Computed values

| Compound | System | Theory | Remark | Result |
|---|---|---|---|---|
| peroxide defect formed by hole self-trapping (charge state +2) in amorphous In-Ga-Zn-O (In:Ga:Zn = 4:2:3) | on atoms no more than a few Å from an O site at the VB top that originally had one Zn–O bond of 1.91 Å and In–O bonds of 2.11 and 2.12 Å | r²SCAN | a learned potential made the glass; not checked against measurements, and a related check on crystals missed; a single hole may be bound too weakly; one site in one model; the holes would rather be in the valence band | effective correlation energy U 0.16 eV |
| nitrogen substituting for oxygen in amorphous indium gallium zinc oxide (In:Ga:Zn = 1:3:2) | O site originally coordinated by Ga (1.89 Å) and three Zn (1.99, 1.99 and 2.00 Å) | HISS | a learned potential made the glass; not checked against measurements, and a related check on crystals missed; a single hole may be bound too weakly; one site in one model | effective correlation energy U -0.45 eV |
| vacant N site near the boundary between SiO₂ and GaN(11̄00) | distance from interface 2 into GaN = 1.8 Å, 4 bonds to Ga | HSE | one site in one model; the defect moves or rebonds away from this site; this method missed its lab check | effective correlation energy U (charge 0) -1.02 eV |
| O₂_i molecule in a-In-Ga-Zn-O at an In:Ga:Zn atomic ratio of 2:1:1 | site next to a void, relaxing at q = 0 to triplet O₂ with one O–Zn bond of 2.49 Å and no metal bond on the other O | HISS | a learned potential made the glass; not checked against measurements, and a related check on crystals missed; one site in one model; includes a lasting rearrangement of the glass | effective correlation energy U 0.32 eV |
| N-doped amorphous In-Ga-O (one N_O, In:Ga = 2:1) | at the oxygen site with four indium nearest neighbours at 2.08, 2.14, 2.15 and 2.40 Å prior to defect formation | HSE06 (relaxed in HSE06) | a learned potential made the glass; not checked against measurements, and a related check on crystals missed; one site in one model | effective correlation energy U 0.57 eV |
| N-doped amorphous In-Zn-O (one N_O, In:Zn = 1:2) | at the oxygen position bound to zinc at 1.92, 1.99 and 2.06 Å and to indium at 2.28 Å before defect formation | r²SCAN | a learned potential made the glass; not checked against measurements, and a related check on crystals missed; a single hole may be bound too weakly; one site in one model | effective correlation energy U -0.06 eV |
| N on O's site in amorphous In-Ga-Zn oxide (In:Ga:Zn = 5:1:6) | at an O site originally bonded to In at 2.14 Å, In at 2.20 Å, In at 2.21 Å | HSE | a learned potential made the glass; not checked against measurements, and a related check on crystals missed; a single hole may be bound too weakly; one site in one model | effective correlation energy U -0.61 eV |
| self-trapped holes (a peroxide at charge +2) in amorphous In-Ga-Zn oxide (In:Ga:Zn = 3:1:1) | on atoms within a few Å of an O site at the top of the valence band, originally bonded to Ga at 1.83 Å, Zn at 2.03 Å, In at 2.10 Å | DD-PBE0 | a learned potential made the glass; not checked against measurements, and a related check on crystals missed; a single hole may be bound too weakly; one site in one model | effective correlation energy U -0.19 eV |
| O vacancy near the interface of amorphous HfO₂ on single-layer WSe₂ | d = 2.0 Å from interface 2 into a-HfO₂, local coordination 3 × Hf | r2SCAN+rVV10 | one site in one model; the defect moves or rebonds away from this site; a lower structure may be missing; the same calculation in HSE06 missed its lab check | effective correlation energy U (charge +1) -2.07 eV |
| O₂ interstitial in melt-quenched amorphous InGaZnO₄ (quench rate: 3 K/ps) | site next to a void, relaxing at q = 0 to triplet O₂ with no O–metal bonds | HSE06 (relaxed in HSE06) | a learned potential made the glass; not checked against measurements, and a related check on crystals missed; one site in one model | effective correlation energy U -0.31 eV |
| interstitial H near the interface of orthorhombic HfO2(100) on amorphous SiO2 | 0.8 Å into the amorphous SiO2 from interface 2, bonded to 1 O at charge +1, bonded to 2 Hf at charge -1 | HISS | one site in one model; the H stays a proton, with its electrons on the stack's own atoms; its depth differs with its charge; the same calculation in HSE06 missed its lab check | effective correlation energy U (charge 0) -3.19 eV |
| O_i in a-In-Ga-O (In:Ga = 3:1) | site with a peroxide configuration at q = 0, O–Ga and O–In bonds of 1.96 and 2.20 Å on one O and 1.88 and 2.56 Å on the other, respectively | HSE06 (relaxed in HSE06) | a learned potential made the glass; not checked against measurements, and a related check on crystals missed; one site in one model | effective correlation energy U -0.81 eV |
| missing germanium atom near the interface of pseudomorphic Si₀.₇₅Ge₀.₂₅ on Si(001) | distance from interface 1 into Si₀.₇₅Ge₀.₂₅ = 2.1 Å, 4 bonds to Si | HISS | one site in one model; a nearby site is lower; a lower state of another sort isn't counted; the same calculation in HSE06 missed its lab check | effective correlation energy U (charge +1) 0.23 eV; effective correlation energy U (charge 0) 0.53 eV; effective correlation energy U (charge -1) 0.19 eV |
| O₂ interstitial in amorphous Ga₂O₃ | site next to a void, relaxing at q = 0 to triplet O₂ with no O–metal bonds | DD-PBE0 | a learned potential made the glass; not checked against measurements, and a related check on crystals missed; one site in one model | effective correlation energy U -0.08 eV |
| a Si vacancy near the interface of SiO2 on Si0.75Ge0.25(001) strained to Si | 2.0 Å into the Si0.75Ge0.25 from interface 2, at a site bonded to 4 Si | r²SCAN | one site in one model; the defect moves or rebonds away from this site; includes a wider rearrangement of the stack; not converged with the cell's size; the same calculation in HSE06 missed its lab check | effective correlation energy U (charge -1) -0.01 eV |
| nitrogen substituting for oxygen in amorphous indium gallium zinc oxide (In:Ga:Zn = 2:1:3) | at the oxygen site with four indium nearest neighbours at 2.19, 2.22, 2.23 and 2.25 Å prior to defect formation | r²SCAN | a learned potential made the glass; not checked against measurements, and a related check on crystals missed; a single hole may be bound too weakly; one site in one model; includes a lasting rearrangement of the glass | effective correlation energy U 0.33 eV |
| V_O near the nitrided SiO₂/polar-face 4H-SiC interface | depth 4.3 Å in a-SiO₂ from interface 2, C-face 4H-SiC(0001̄)/nitrided SiO₂, site bound to 2 Si | HSE | one site in one model; not converged with the cell's size; this method missed its lab check | effective correlation energy U (charge +1) -1.57 eV |
| a-In-Ga-Zn-O (In:Ga:Zn = 2:1:2) containing an O_i defect | at a site where it rests at charge 0 as a peroxide ion, with O bonded to Zn at 1.99 Å, Zn at 2.05 Å, and O bonded to Ga at 2.10 Å, In at 2.24 Å, Zn at 2.25 Å | HSE06 (relaxed in HSE06) | a learned potential made the glass; not checked against measurements, and a related check on crystals missed; one site in one model | effective correlation energy U -0.59 eV |
| an interstitial O2 molecule in amorphous In-Ga oxide (In:Ga = 1:5) | at a site beside a void where it rests at charge 0 as a triplet O2 molecule, with O bonded to no metal, and O bonded to no metal | HSE06 (relaxed in HSE06) | a learned potential made the glass; not checked against measurements, and a related check on crystals missed; one site in one model; includes a lasting rearrangement of the glass | effective correlation energy U 0.35 eV |
| interstitial H near the interface of pseudomorphic Ge on Si(001) | 2.7 Å into the Si from interface 1, bonded to 1 Ge + 1 Si at charge +1, bonded to 1 Si at charge -1 | HSE | one site in one model; its depth differs with its charge; this method missed its lab check | effective correlation energy U (charge 0) -0.57 eV |
| a-In-Ga-Zn-O (In:Ga:Zn = 1:3:6) containing an O_i defect | O_a–O_b peroxo species when q = 0, r(O_a–Ga) = 1.92 Å, r(O_a–Zn) = 2.23 Å, r(O_b–Ga) = 1.92, 1.94 Å | HSE | a learned potential made the glass; not checked against measurements, and a related check on crystals missed; a single hole may be bound too weakly; one site in one model; a lower form of another sort isn't counted | effective correlation energy U -1.09 eV |
| O vacancy near the amorphous HfO₂/amorphous In₃GaZn₂O₈ interface | site with 1 Ga, 1 In and 1 Zn neighbors in amorphous In₃GaZn₂O₈, 5.5 Å away from interface 2 | r²SCAN | one site in one model; a nearby site is lower; a lower state of another sort isn't counted; not converged with the cell's size; a lower structure may be missing; the same calculation in HSE06 missed its lab check | effective correlation energy U (charge +1) -0.44 eV |
| SiO2 on Si(001) | Si dangling bond (backed by three Si, a centre of the Pb family) near the interface, 1.0 Å into the Si from interface 1 | HISS | one site in one model; the same calculation in HSE06 failed its lab check | effective correlation energy U (charge 0) 1.35 eV |
| an interstitial O2 molecule in amorphous Ga-Zn oxide (Ga:Zn = 1:1) | at a site beside a void where it rests at charge 0 as a triplet O2 molecule, with O bonded to no metal, and O bonded to no metal | HISS | a learned potential made the glass; not checked against measurements, and a related check on crystals missed; one site in one model | effective correlation energy U -0.04 eV |